{"formula": "thortveitite-type scandium pyrosilicate (110) surface", "case": "film 5.1 angstroms in thickness", "xc": "DFT-LDA", "electron affinity χ [eV]": 3.70}
{"formula": "Ba2Ge", "sg": "Pnma", "case": "(010) surface, 10.9 Å film", "xc": "DFT (PBE)", "electron affinity χ [eV]": 2.18}
{"formula": "2H-aluminium nitride (10-10) surface", "case": "film 8.1 angstroms in thickness", "xc": "DFT (PBEsol)", "electron affinity χ [eV]": 3.16, "lab value": "AlN (P63mc): electron affinity = 1.9 eV"}
{"formula": "1T-platinum(IV) selenide", "case": "sheet, 1 monolayer", "xc": "DFT (PBE)", "electron affinity χ [eV]": 4.32}
{"formula": "tungsten(IV) sulfide (WS2)", "case": "neutral V_W in a sheet, cell size N_atoms = 36", "xc": "DFT (PBE)", "electron affinity χ [eV]": 5.36}
{"formula": "AlSe", "sg": "C2/m", "case": "sheet, 1 layer", "xc": "r2SCAN+D3(BJ)", "electron affinity χ [eV]": 3.37}
{"formula": "monoclinic GeSi2N4 (010) surface", "sg": "P2_1/m", "case": "film 7.5 angstroms in thickness", "xc": "DFT (PBEsol)", "electron affinity χ [eV]": 4.89}
{"formula": "WMoS4", "case": "Ga_W in a sheet, 16.7% Ga-doped", "xc": "HSE06 hybrid DFT", "electron affinity χ [eV]": 5.27}
{"formula": "ScIn3Te4", "case": "(100) film, about 8 Å thick, with selenium in place of the outermost tellurium", "xc": "PW91", "electron affinity χ [eV]": 4.64}
{"formula": "In4Te2SeS", "sg": "Cm", "case": "sheet, 2 layers", "xc": "DFT-LDA", "remark": "doubtful", "electron affinity χ [eV]": 4.64}
{"formula": "BaS", "sg": "P63/mmc", "case": "(11-20) surface, 8.7 Å film", "xc": "HSE06@PBE", "electron affinity χ [eV]": 1.62, "lab value": "BaS (cubic, Fm-3m): electron affinity = 0.84 eV (800 K)"}
{"formula": "Ge2SSe", "case": "sheet", "xc": "HSEsol", "electron affinity χ [eV]": 3.20}
{"formula": "Li3AgPCl", "sg": "R3m", "case": "(11-20) surface, 14.2 Å film", "xc": "HSE06@PBE", "electron affinity χ [eV]": 2.61}
{"formula": "orthorhombic GaAl2As3 (010) surface", "sg": "Imm2", "case": "film 12.1 angstroms in thickness", "xc": "DFT (PBEsol)", "electron affinity χ [eV]": 4.24}
{"formula": "BaMg2N2", "case": "(110) film, film thickness ~11 Å, plane indexed on the ordered lattice, Ca replacing the outermost Ba atoms", "xc": "r2SCAN meta-GGA", "electron affinity χ [eV]": 3.24}
{"formula": "tetragonal InAl2PAs2 (100) surface", "sg": "I-4m2", "case": "film 6.1 angstroms in thickness", "xc": "HSE06@PBE", "electron affinity χ [eV]": 4.77}
{"formula": "tetragonal BeZnSnGeP4 (100) surface", "sg": "I-4", "case": "film 13.5 angstroms in thickness", "xc": "HSE06 hybrid DFT", "electron affinity χ [eV]": 4.71}
{"formula": "monoclinic RbAuBr3 (010) surface", "sg": "C2/m", "case": "film 11.2 angstroms in thickness", "xc": "HSE06@PBE", "electron affinity χ [eV]": 5.29}
{"formula": "Ge4Si3C", "sg": "P3m1", "case": "(11-20) surface, 9.4 Å film", "xc": "DFT-LDA", "electron affinity χ [eV]": 4.77}
{"formula": "Bi2Te3", "sg": "R-3m", "case": "sheet, 2 layers", "xc": "HSE06 hybrid DFT", "electron affinity χ [eV]": 4.34, "lab value": "Bi2Te3 (R-3m): electron affinity = 5.2 eV"}
{"formula": "3C-carborundum (110) surface", "case": "6.2 Å thick hydrogen-passivated film", "xc": "AM05", "electron affinity χ [eV]": 2.67}
{"formula": "hexagonal aluminium monoxycarbide (Al2CO)", "sg": "P-6m2", "case": "(11-20) slab, film 6.9 angstroms in thickness", "xc": "DFT-LDA", "electron affinity χ [eV]": 3.14}
{"formula": "trigonal GaAlN2 (11-20) surface", "sg": "P3m1", "case": "film 6.3 angstroms in thickness", "xc": "HSE06@PBE", "electron affinity χ [eV]": 3.21}
{"formula": "rhombohedral Ga2Al2PAs3 (11-20) surface", "sg": "R3m", "case": "film 3.9 angstroms in thickness", "xc": "DFT-LDA", "electron affinity χ [eV]": 3.98}